First-principles data

Within HSE, the gold–carbon complex (Au$_\text{Si}$–C$_\text{Si}$) in silicon (charge 0, spin 1/2, about Cs symmetry, nucleus: Si with 4 Si at 2.36 Å, 3.87 Å from the atom with the most spin) is found to have an integrated spin magnetization in the atom's Voronoi volume of 0.022 electrons, a local s-channel spin population (PAW-sphere projection) of 0.002 electrons, a p-projected spin magnetization within the atom's PAW sphere of 0.009 electrons and a d-orbital spin population in the atom's PAW sphere of 0.001 electrons.